Calculated properties

LAK on r²SCAN geometries run on InGaZnO4 quenched into the amorphous state at 270 K ps⁻¹, O atom (bonded to 1 In, 1 Ga and 1 Zn at 1.84 to 2.04 Å), melt-quench model no. 1, without defects (remark: such values missed their lab check; a learned potential made the glass) finished: nuclear quadrupole coupling constant C_Q of ¹⁷O = 5.36 MHz